Calculated properties

Task: estimate the r2SCAN result for LaAu2GaAl (P4/nmm, No. 129).
Answer: Ga quadrupolar coupling magnitude 2.05 MHz, highest pure quadrupole resonance frequency of gallium 1.03 MHz, principal EFG component Vzz at the Al site -0.72 ×10²¹ V/m², Al quadrupolar asymmetry parameter ηQ 0.00, Al quadrupolar coupling magnitude 2.54 MHz and highest pure quadrupole resonance frequency of aluminum 0.763 MHz

Task: estimate the r2SCAN result for AuInGeSe3 (Cmcm, No. 63).
Answer: ΔEf -0.3 eV per atom

Task: estimate the r2SCAN result for Zr2Fe2Ga (P4/mbm).
Answer: net magnetic moment μ 0.7 Bohr magnetons per atom

Task: estimate the r2SCAN result for Ti4VIr5 (Pmmm).
Answer: calculated density 13.7 g cm⁻³